Simulation summary

We ran hybrid DFT (HSE06) on Ga on As's site near the interface of Al2O3 on cation-terminated In0.5Ga0.5As(001) (2.6 Å into the In0.5Ga0.5As from interface 1, the upper cation-terminated (001) face of In0.5Ga0.5As against Al2O3, at a site bonded to 2 Ga + 2 In) (remark: one site in one model; shallow levels aren't counted; includes a wider rearrangement of the stack; its depth differs with its charge) and found that its stable charge with the Fermi level at the VBM of In0.5Ga0.5As is 2 e and its stable charge with the Fermi level at the CBM of In0.5Ga0.5As is 0.00 e.